The (100) surface of Ag3PSe4 (space group Pmn21) (3.9 Å film) was studied in DFT-LDA, where its CBM depth below vacuum equals 4.4 eV.
Within DFT (PBEsol), a neutral vacant Pd site (Va(Pd)) in PdBiS (palladium bismuth sulfide) (space group P213, no. 198) (24-atom cell) is found to have a DOS near E_F (about ±0.4 eV) of 0.368 states/eV per atom.
Within DFT (PBEsol), a (100)-oriented surface of Rh-Ga compound RhGa3 (space group P42/mnm, no. 136) (6.5 Å film) is found to have a DOS near E_F (about ±0.2 eV) of 0.506 states/eV per atom.
Within hybrid DFT (HSE06), a (101)-oriented surface of Nb-V-Ga compound Nb4VGa3 (space group I4/mcm, no. 140) (8.9 Å film) is found to have a WF of 4.0 eV.
Within DFT-LDA, the Ir-Co-Ni compound IrCo3Ni2 (space group P3m1, no. 156) is found to have a calculated bandgap energy of 0.0 eV.
ordered Ge0.375Sn0.5Si0.125 (space group I-42m, no. 121) was studied in OFR2 (remark: doubtful: it includes the strain energy of another functional's geometry), where its formation energy from the elements equals 0.1 eV per atom.
Within DFT (r2SCAN), Sr2TiNbB8 (strontium titanium niobium boride) (space group Immm, no. 71) is found to have a mean atomic volume of 11 A^3/atom.
Within DFT (PBEsol), a (11-20)-oriented surface of YZrB4 (yttrium zirconium boride) (space group P6/mmm, no. 191) (8.0 Å film) is found to have a WF of 3.4 eV.
A (010)-oriented surface of Ta-Nb compound Ta11Nb (space group Cmmm, no. 65) (7.0 Å film) was studied in hybrid DFT (HSE06), where its DOS near E_F (about ±0.2 eV) equals 1.008 states/eV per atom.
A Hg-on-Ga substitution (Hg(Ga)) (site 3 of 4) in ordered GaP0.5As0.5 (space group R3, no. 146) (6.25% Hg) was studied in SCAN, where its calculated electronic gap between occupied and empty levels equals 0.000 eV.
The (110) surface of TaNbVW (space group F-43m) (9.0 Å film) was studied in hybrid DFT (HSE06), where its WF equals 4.8 eV.
The (001) surface of PdAu2Cu2Zn2 (space group C2/m) (12.5 Å film) was studied in optB88-vdW (remark: doubtful: it includes the strain energy of another functional's geometry), where its surface energy equals 1.6 J/m2.
A neutral N vacancy (site 4 of 5) in InGa5N5As (space group Cm) (36-atom cell) was studied in SG4, where its DOS near E_F (about ±0.4 eV) equals 0.115 states/eV per atom.
Within HISS, a (001)-oriented surface of Y-Au compound Y2Au (space group Pnma, no. 62) (13.3 Å film) is found to have a WF of 2.7 eV.
A Zr-on-Nb substitution (Zr(Nb)) (site 1 of 2) in TaNb2N3 (tantalum niobium nitride) (space group P-3m1, no. 164) (1 in 16) was studied in r²SCAN+SOC, where its ΔE_sub equals -1.1 eV.
Within v2-sregTM, a slab model of the (10-10) surface of Sc-Ru-In compound ScRuIn (about 11 Å thick (on the ordered crystal's own axes)) is found to have a WF of 4.3 eV.
Within hybrid DFT (HSE06), a (010)-oriented surface of TaNiP (tantalum nickel phosphide) (space group Pnma, no. 62) (3.6 Å film) is found to have a calculated bandgap energy of 0.0 eV.
Within DFT (PBEsol), the (110) surface of TiRuCoAl (space group F-43m) (6.3 Å film) is found to have a surface energy of 2.7 J/m2.
Within r²SCAN+SOC, MgRhSb (magnesium rhodium antimonide) (space group F-43m, no. 216) is found to have a DOS near E_F (about ±0.2 eV) of 0.560 states/eV per atom and an avg. Fermi velocity v_F of 7.413 10⁵ m/s.
Within hybrid DFT (HSE06), a neutral vacant As site (Va(As)) (site 3 of 3) in Ga9NAs8 (space group P31m, no. 157) (36-atom cell) is found to have a calculated largest E_g near the Fermi energy of 0.264 eV and a calculated electronic gap between occupied and empty levels of 0.000 eV.
Within DFT (PBEsol), a (010)-oriented surface of La2YScO6 (lanthanum yttrium scandium oxide) (space group P21/c, no. 14) (5.9 Å film) is found to have a calculated minimum direct band gap of 3.310 eV.
A (311)-oriented surface of L12 InPt3 (space group Pm-3m, no. 221) (4.8 Å film) was studied in DFT (PBEsol), where its surface energy equals 1.8 J/m2.
A Pb-on-Au substitution (Pb(Au)) in purple plague (gold dialuminide) (space group Fm-3m, no. 225) (1 in 16) was studied in DFT (r2SCAN) (remark: doubtful), where its DOS near E_F (about ±0.4 eV) equals 0.281 states/eV per atom.
A (001)-oriented surface of CaPd4P2 (calcium palladium phosphide) (space group P42/mnm, no. 136) (9.2 Å film) was studied in DFT (PBEsol), where its WF equals 4.3 eV.
Rh5Pt4 (space group I4/mmm) was studied in MS1 (remark: doubtful: it includes the strain energy of another functional's geometry), where its formation energy from the elements equals 0.0 eV per atom.
A (001)-oriented surface of CsTl4I5 (cesium thallium iodide) (space group Immm, no. 71) (12.5 Å film) was studied in DFT (r2SCAN), where its mean nearest-neighbor separation equals 3.423 angstrom, its separation of the film's two opposite outermost atomic planes equals 10.28 angstrom and its shortest interatomic distance d_min equals 3.350 angstrom.
Within DFT (r2SCAN), a (110)-oriented surface of pyrite-type magnesium dioxide (3.4 Å film) is found to have a CBM depth below vacuum of 2.6 eV.
Ag2BiF8 (space group C2/m) was studied in rev-vdW-DF2, where its DOS near E_F (about ±0.4 eV) equals 0.381 states/eV per atom.
Within DFT (PBEsol), Sn substituting for Tl in YPdTl (space group P31m) (1 in 9) is found to have a DOS near E_F (about ±0.4 eV) of 0.587 states/eV per atom.
Within hybrid DFT (HSE06), the (100) surface of Ti3CN2 (space group P4/nmm) (7.5 Å film) (remark: doubtful: it includes the strain energy of another functional's geometry) is found to have a surface energy of 3.3 J/m2.
A sheet of Sn2HfF8 (space group C2/m) (2 layers) was studied in rVV10 (remark: doubtful), where its hole eff. mass (directional harmonic avg.) equals 2.043 m_e.
The (100) surface of ZrCoPt2 (space group I4/mmm) (3.9 Å film) was studied in DFT (r2SCAN) (remark: doubtful), where its spin polarisation of the electronic states near the Fermi level equals -37.27 %.